First-principles data

Q: What does r2SCAN give for KLaHf2Se6 (P4/mmm)?
A: The elastic constant C44 is -16.08 GPa.

Task: estimate the CHGNet 0.3.0 (machine-learned potential) result for CaNi5 intermetallic (P6/mmm, no. 191).
Answer: elastic constant C44 58.57 GPa, Poisson's ratio (Hill average) 0.316, longitudinal speed of sound in a polycrystal 5.562 km/s, transverse speed of sound in a polycrystal 2.885 km/s and elastic Debye temperature 402.7 K